1. CaAl2Se4 (Cccm, orthorhombic), neutral Al interstitial (Al_i), 28-atom cell: PBEsol+D3(BJ) (remark: doubtful) M_tot per cell 0.500 Bohr magnetons, maximum atom-resolved spin moment 0.207 Bohr magnetons
2. ordered In0.5Al0.5N (Pmn21, orthorhombic), neutral vacant N site (VN) (site 3 of 4), 32-atom cell: DFT-PBEsol (remark: doubtful) M_tot per cell 0.499 Bohr magnetons, maximum atom-resolved spin moment 0.017 Bohr magnetons
3. Cs2SrMgBi2 (P-4m2), Li substituting for Mg, 1 in 4: DFT-r2SCAN M_tot per cell 1 Bohr magnetons, maximum atom-resolved spin moment 0.120 Bohr magnetons
4. Ba2Ag2Se3 (P-1, triclinic), neutral Ag on the Se site (AgSe) (4-fold site), 28-atom cell: optB88-vdW (remark: doubtful: the moment doesn't fit the electron count, so bands are partly filled on this k-mesh) M_tot per cell 0.686 Bohr magnetons, maximum atom-resolved spin moment 0.138 Bohr magnetons
5. calcite-type AlBO3, Ni on the Al site (NiAl), 1 in 8: DFT-r2SCAN M_tot per cell 3 Bohr magnetons, maximum atom-resolved spin moment 1.991 Bohr magnetons
6. Ba6S5Te (C2/m, monoclinic), neutral vacant Ba site (VBa) (site 2 of 2), 36-atom cell: DFT-PBEsol (remark: doubtful: the moment doesn't fit the electron count, so bands are partly filled on this k-mesh) M_tot per cell 1.707 Bohr magnetons, maximum atom-resolved spin moment 0.378 Bohr magnetons
7. InGa2AlAs4 (Pmm2, orthorhombic), Fe on the Ga site (FeGa) (site 1 of 2), 1 in 8: HLE17 M_tot per cell 4.991 Bohr magnetons, maximum atom-resolved spin moment 3.478 Bohr magnetons
8. orthorhombic CuGeO3 (Pmma, orthorhombic), C on the Ge site (CGe), 1 in 6: r2SCAN+D3(BJ) (remark: not the ground state) M_tot per cell 6 Bohr magnetons, maximum atom-resolved spin moment 0.709 Bohr magnetons
9. CaV2O5 (P21/m, monoclinic), Hf on the Ca site (Hf_Ca), 1 in 4: r2SCAN+D3(BJ) M_tot per cell 0.000 Bohr magnetons, maximum atom-resolved spin moment 1.153 Bohr magnetons
10. cubic perovskite TlMnCl3, I on the Cl site (ICl), 1 in 18: DFT-r2SCAN M_tot per cell 0.000 Bohr magnetons, maximum atom-resolved spin moment 4.487 Bohr magnetons
11. BSe, C on the B site (CB) in a sheet, 1 in 32: DFT-r2SCAN M_tot per cell 1 Bohr magnetons, maximum atom-resolved spin moment 0.238 Bohr magnetons
12. SrLa2SnO6 (P21/c, monoclinic), Al on the Sn site (AlSn), 1 in 4: DFT-PBEsol M_tot per cell 1 Bohr magnetons, maximum atom-resolved spin moment 0.187 Bohr magnetons
13. MgZnSnO4 (Cm, monoclinic), neutral vacant Sn site (VSn) (6-fold site), 28-atom cell: DFT-r2SCAN M_tot per cell 4 Bohr magnetons, maximum atom-resolved spin moment 0.734 Bohr magnetons
14. Ta3MoVSe10 (R3m, rhombohedral), neutral Mo on the Se site (Mo_Se) (site 9 of 10), 45-atom cell: HSEsol M_tot per cell 4.122 Bohr magnetons, maximum atom-resolved spin moment 1.319 Bohr magnetons
15. HgZnC4N4Se4 (P1), neutral N interstitial, 28-atom cell: DFT-r2SCAN (remark: doubtful: it relaxed to a cell whose proportions differ from the given one's by over 8%) M_tot per cell 1 Bohr magnetons, maximum atom-resolved spin moment 0.230 Bohr magnetons
16. ramsdellite TiO2 (Pnma), La substituting for Ti, 1 in 8: DFT-PBEsol M_tot per cell 1 Bohr magnetons, maximum atom-resolved spin moment 0.385 Bohr magnetons